Li8OBr3Cl3 in R-3m, No. 166 was studied in DFT (r2SCAN), where its O 2p orbital occupancy per atom equals 5.6, its band center ε_2p − E_VBM of occupied O states equals -0.74 eV, its Br 4p orbital occupancy per atom equals 5.7, its band center ε_4p − E_VBM of occupied Br states equals -1.46 eV, its Cl 3p orbital occupancy per atom equals 5.8 and its band center ε_3p − E_VBM of occupied Cl states equals -2.19 eV.

Within DFT (r2SCAN), tricopper silicide (Cu3Si) in I4/mmm, No. 139 is found to have a Cu 3d orbital occupancy per atom of 9.7, a copper 3d band centre (filled states only, Fermi level at zero) of -3.83 eV, a Si 3p orbital occupancy per atom of 3.5 and a silicon 3p band centre (filled states only, Fermi level at zero) of -4.65 eV.

PbLa2F8 in C2/m, No. 12 was studied in DFT (r2SCAN), where its Pb 6s orbital occupancy per atom equals 1.9, its band center ε_6s − E_VBM of occupied Pb states equals -3.93 eV, its Pb 6p orbital occupancy per atom equals 0.6, its band center ε_6p − E_VBM of occupied Pb states equals -3.19 eV, its La 5d orbital occupancy per atom equals 0.9 and its band center ε_5d − E_VBM of occupied La states equals -3.10 eV.

Mn2F5 in C2/c was studied in r²SCAN+U, where its Mn 3d orbital occupancy per atom equals 4.9, its manganese 3d band centre (filled states only, Fermi level at zero) equals -3.35 eV, its F 2p orbital occupancy per atom equals 5.7 and its fluorine 2p band centre (filled states only, Fermi level at zero) equals -4.63 eV.

Within r²SCAN+rVV10, C12H16FNO5 in P21 is found to have a C 2p orbital occupancy per atom of 2.6, a band center ε_2p − E_VBM of occupied C states of -5.71 eV, a H 1s orbital occupancy per atom of 0.6, a band center ε_1s − E_VBM of occupied H states of -6.37 eV, an O 2p orbital occupancy per atom of 4.7 and a band center ε_2p − E_VBM of occupied O states of -4.65 eV.

Sc2Zr3Rh2 in C2/m, No. 12 was studied in DFT (r2SCAN), where its Sc 3d orbital occupancy per atom equals 1.7, its scandium 3d band centre (filled states only, Fermi level at zero) equals -1.40 eV, its Zr 4d orbital occupancy per atom equals 3.1, its zirconium 4d band centre (filled states only, Fermi level at zero) equals -1.94 eV, its Rh 4d orbital occupancy per atom equals 8.3 and its rhodium 4d band centre (filled states only, Fermi level at zero) equals -3.20 eV.

Na2CaHfH8 in I-4 was studied in DFT (r2SCAN), where its Hf 5d orbital occupancy per atom equals 2.9, its band center ε_5d − E_VBM of occupied Hf states equals -1.02 eV, its H 1s orbital occupancy per atom equals 1.4 and its band center ε_1s − E_VBM of occupied H states equals -1.37 eV.

Within DFT (r2SCAN), Hg3HfSe2F6 in P-3m1 is found to have a F 2p orbital occupancy per atom of 5.6 and a band center ε_2p − E_VBM of occupied F states of -2.41 eV.

La5YAu6 in Immm was studied in DFT (r2SCAN), where its La 5d orbital occupancy per atom equals 2.2, its lanthanum 5d band centre (filled states only, Fermi level at zero) equals -2.37 eV, its La 4f orbital occupancy per atom equals 0.2, its lanthanum 4f band centre (filled states only, Fermi level at zero) equals -2.04 eV, its Y 4d orbital occupancy per atom equals 2.0 and its yttrium 4d band centre (filled states only, Fermi level at zero) equals -2.62 eV.

MnNiPdAl in I-4m2, No. 119 was studied in DFT (r2SCAN), where its Al 3p orbital occupancy per atom equals 2.6 and its aluminum 3p band centre (filled states only, Fermi level at zero) equals -3.82 eV.

Ba2Cu3VS6 in C2/c, No. 15 was studied in DFT (r2SCAN), where its S 3p orbital occupancy per atom equals 4.9 and its band center ε_3p − E_VBM of occupied S states equals -3.28 eV.

PuCm2O6 in P-3m1 was studied in r²SCAN+U, where its Pu 6d orbital occupancy per atom equals 1.4, its plutonium 6d band centre (filled states only, Fermi level at zero) equals -4.22 eV, its Pu 5f orbital occupancy per atom equals 4.7, its plutonium 5f band centre (filled states only, Fermi level at zero) equals -2.06 eV, its Cm 6d electron count per atom (filled states) equals 1.2 and its mean energy of the occupied curium 6d states measured from E_F equals -3.62 eV.

Within r²SCAN+rVV10, Rb2Au2ThSe4 in C2/m, No. 12 is found to have a Rb 4p orbital occupancy per atom of 6.0, a band center ε_4p − E_VBM of occupied Rb states of -11.47 eV, an Au 5d orbital occupancy per atom of 9.7, a band center ε_5d − E_VBM of occupied Au states of -3.87 eV, a Th 6d orbital occupancy per atom of 2.4 and a Th 5f orbital occupancy per atom of 0.6.

Sc3AuGe3 in C2/m, No. 12 was studied in DFT (r2SCAN), where its Sc 3d orbital occupancy per atom equals 1.9, its scandium 3d band centre (filled states only, Fermi level at zero) equals -2.03 eV, its Au 5d orbital occupancy per atom equals 9.5, its gold 5d band centre (filled states only, Fermi level at zero) equals -5.93 eV, its Ge 4s orbital occupancy per atom equals 1.4 and its germanium 4s band centre (filled states only, Fermi level at zero) equals -9.20 eV.

SrNiAsH in P4/nmm, No. 129 was studied in DFT (r2SCAN), where its Ni 3d orbital occupancy per atom equals 8.9, its nickel 3d band centre (filled states only, Fermi level at zero) equals -2.21 eV, its As 4s orbital occupancy per atom equals 1.7, its arsenic 4s band centre (filled states only, Fermi level at zero) equals -11.67 eV, its As 4p orbital occupancy per atom equals 4.1 and its arsenic 4p band centre (filled states only, Fermi level at zero) equals -3.73 eV.

Within DFT (r2SCAN), Ba4Ag2In in R-3m is found to have a Ba 5p orbital occupancy per atom of 6.0, a barium 5p band centre (filled states only, Fermi level at zero) of -14.39 eV, an Ag 4d orbital occupancy per atom of 9.9, a silver 4d band centre (filled states only, Fermi level at zero) of -4.66 eV, an In 5s orbital occupancy per atom of 1.7 and an indium 5s band centre (filled states only, Fermi level at zero) of -4.91 eV.

InPuCl5 in P1, No. 1 was studied in r²SCAN+U, where its In 5s orbital occupancy per atom equals 1.4, its band center ε_5s − E_VBM of occupied In states equals -3.03 eV, its In 5p orbital occupancy per atom equals 1.0, its Pu 6d orbital occupancy per atom equals 1.7, its Pu 5f orbital occupancy per atom equals 5.2 and its band center ε_5f − E_VBM of occupied Pu states equals -0.77 eV.

Within DFT (r2SCAN), EuFeOSe in P4/nmm, No. 129 is found to have an O 2p orbital occupancy per atom of 4.7, an oxygen 2p band centre (filled states only, Fermi level at zero) of -3.26 eV, a Se 4p orbital occupancy per atom of 4.7 and a selenium 4p band centre (filled states only, Fermi level at zero) of -4.11 eV.

Within DFT (r2SCAN), PdCu5 in Amm2 is found to have a Pd 4d orbital occupancy per atom of 9.5, a palladium 4d band centre (filled states only, Fermi level at zero) of -3.10 eV, a Cu 3d orbital occupancy per atom of 9.8 and a copper 3d band centre (filled states only, Fermi level at zero) of -2.79 eV.

Within DFT (r2SCAN), Y3Ni4In7 in C2/m, No. 12 is found to have an Y 4d orbital occupancy per atom of 2.1, an yttrium 4d band centre (filled states only, Fermi level at zero) of -2.19 eV, a Ni 3d orbital occupancy per atom of 8.9, a nickel 3d band centre (filled states only, Fermi level at zero) of -1.61 eV, an In 5s orbital occupancy per atom of 1.1 and an indium 5s band centre (filled states only, Fermi level at zero) of -5.99 eV.

Ca3SmSb3 in Cc was studied in r²SCAN+rVV10, where its Sm 5d orbital occupancy per atom equals 2.1, its Sb 5s orbital occupancy per atom equals 1.7, its band center ε_5s − E_VBM of occupied Sb states equals -8.88 eV, its Sb 5p orbital occupancy per atom equals 4.6 and its band center ε_5p − E_VBM of occupied Sb states equals -2.01 eV.

Within r²SCAN+rVV10, PbGaBrCl4 in C2/m is found to have a Pb 6s orbital occupancy per atom of 2.0, a band center ε_6s − E_VBM of occupied Pb states of -5.96 eV, a Pb 6p orbital occupancy per atom of 1.3, a Ga 4s orbital occupancy per atom of 0.8, a band center ε_4s − E_VBM of occupied Ga states of -8.41 eV and a Ga 4p orbital occupancy per atom of 1.5.

Within DFT (r2SCAN), MgHf5Ir6 in Immm is found to have a Hf 5d orbital occupancy per atom of 3.0, a hafnium 5d band centre (filled states only, Fermi level at zero) of -3.78 eV, an Ir 5d orbital occupancy per atom of 8.0 and an iridium 5d band centre (filled states only, Fermi level at zero) of -3.63 eV.

C8H14O10S2 in P21, No. 4 was studied in r²SCAN+rVV10, where its S 3p orbital occupancy per atom equals 1.4 and its band center ε_3p − E_VBM of occupied S states equals -6.28 eV.

Ni2IrPd in Pmmm was studied in DFT (r2SCAN), where its Ni 3d orbital occupancy per atom equals 8.7, its nickel 3d band centre (filled states only, Fermi level at zero) equals -2.10 eV, its Ir 5d orbital occupancy per atom equals 8.0, its iridium 5d band centre (filled states only, Fermi level at zero) equals -3.54 eV, its Pd 4d orbital occupancy per atom equals 9.3 and its palladium 4d band centre (filled states only, Fermi level at zero) equals -3.32 eV.

CsVOF3 in Pbam, No. 55 was studied in r²SCAN+U, where its F 2p orbital occupancy per atom equals 5.7 and its band center ε_2p − E_VBM of occupied F states equals -4.39 eV.

Within DFT (r2SCAN), YScAu2Sn2 in Pm is found to have an Y 4d orbital occupancy per atom of 2.2, a band center ε_4d − E_VBM of occupied Y states of -2.88 eV, a Sc 3d orbital occupancy per atom of 1.8, a band center ε_3d − E_VBM of occupied Sc states of -2.33 eV, an Au 5d orbital occupancy per atom of 9.5 and a band center ε_5d − E_VBM of occupied Au states of -5.63 eV.

Within DFT (r2SCAN), La2Rh3ZnGa4 in P-4m2, No. 115 is found to have a Zn 3d orbital occupancy per atom of 9.9, a zinc 3d band centre (filled states only, Fermi level at zero) of -7.57 eV, a Ga 4s orbital occupancy per atom of 1.2, a gallium 4s band centre (filled states only, Fermi level at zero) of -6.77 eV, a Ga 4p orbital occupancy per atom of 2.1 and a gallium 4p band centre (filled states only, Fermi level at zero) of -2.81 eV.

SbNS in P21/c, No. 14 was studied in r²SCAN+rVV10, where its S 3p orbital occupancy per atom equals 4.5 and its band center ε_3p − E_VBM of occupied S states equals -2.67 eV.

BaGa2O4 in P63 was studied in DFT (r2SCAN), where its O 2p orbital occupancy per atom equals 5.1 and its band center ε_2p − E_VBM of occupied O states equals -1.53 eV.

Within r²SCAN+rVV10, SrP15 in P-1, No. 2 is found to have a P 3p orbital occupancy per atom of 3.4 and a phosphorus 3p band centre (filled states only, Fermi level at zero) of -5.27 eV.

Within DFT (r2SCAN), La9In3C2 in P-3m1, No. 164 is found to have an In 5p orbital occupancy per atom of 2.3, an indium 5p band centre (filled states only, Fermi level at zero) of -1.06 eV, a C 2p orbital occupancy per atom of 3.0 and a carbon 2p band centre (filled states only, Fermi level at zero) of -2.20 eV.